Computed values

With MACE-MPA-0 (machine-learned potential), we obtain for a sheet of Pt2SSe2Te in P3m1 (1 layer) (remark: doubtful: it includes the strain energy of another functional's geometry) an enthalpy of formation of -0.33 eV atom⁻¹. Calculations on Ta$_{3}$W$_{5}$ in Pmmm with optB88-vdW yield an enthalpy of formation of -0.09 eV atom⁻¹. With DFT-PBE, we obtain for CdZnSiS$_{4}$ in Imma an enthalpy of formation of -0.50 eV atom⁻¹. With DFT-PBE, we obtain for MnPdNiAl in P4mm an enthalpy of formation of -0.43 eV atom⁻¹. With PBE+D3(BJ), we obtain for a two-dimensional (2D) nanosheet of In$_{2}$SeS in P$\bar{3}$m1 (1L) an enthalpy of formation of -0.47 eV atom⁻¹. Calculations on Heusler LiAg$_{2}$In with PET-OMat-S (machine-learned potential) yield an enthalpy of formation of -0.24 eV atom⁻¹. With DFT-r2SCAN, we obtain for tetragonal WSi2 in I4/mmm (remark: doubtful: it includes the strain energy of another functional's geometry) an enthalpy of formation of -0.30 eV atom⁻¹. In the lab, it shows a formation enthalpy of -92 kJ/mol (MoSi2-type, C11b, 298 K). Calculations on W$_{4}$SeTe$_{7}$ in Pm with optB86b-vdW (remark: doubtful: it includes the strain energy of another functional's geometry) yield an enthalpy of formation of -0.10 eV atom⁻¹.